{"compound": "InAlS₃", "space_group": "#169", "method": "HSE", "calculated band gap [eV]": 3.47}